DFT results

DFT-r2SCAN run on AgCuAuBr₄ (I4̄, tetragonal) finished: enthalpy of formation = -0.36 eV atom⁻¹
DFT-r2SCAN run on AlVO₄ (Fd3̄m, cubic) finished: enthalpy of formation = -2.74 eV atom⁻¹
r2SCAN+rVV10 run on Na₄SiGeO₆ (Cm, monoclinic), 1 + 1 superlattice finished: enthalpy of formation = -2.32 eV atom⁻¹
r2SCAN+rVV10 run on Cs₂NiRhS₄ (P2/c, monoclinic), 2 + 2 superlattice (remark: doubtful: it includes the strain energy of another functional's geometry) finished: enthalpy of formation = -0.84 eV atom⁻¹
PET-OMAD-S (machine-learned potential) run on PdPtSe₄ (P2₁/c, monoclinic), 1 + 1 superlattice finished: enthalpy of formation = -0.27 eV atom⁻¹
DFT (LDA) run on Ti4NiPt (P4/mmm), 1 + 1 superlattice (remark: doubtful: it includes the strain energy of another functional's geometry) finished: enthalpy of formation = -0.49 eV atom⁻¹
rSCAN run on CsK₂Au₃As₂ (R3̄m, rhombohedral) (remark: doubtful: it includes the strain energy of another functional's geometry) finished: enthalpy of formation = -0.57 eV atom⁻¹
DFT-r2SCAN run on Be4IrAl (F-43m) finished: enthalpy of formation = -0.64 eV atom⁻¹
DFT-r2SCAN run on CdCN2 (R-3m) finished: enthalpy of formation = -0.05 eV atom⁻¹
DFT-r2SCAN run on Sr₃CaCuAgSb₂ (Pm, monoclinic), 2 + 2 superlattice finished: enthalpy of formation = -0.71 eV atom⁻¹
LAK run on CsPbP (R3m, rhombohedral) finished: enthalpy of formation = -0.40 eV atom⁻¹
OFR2 run on MoBO4 (I-4) finished: enthalpy of formation = -1.95 eV atom⁻¹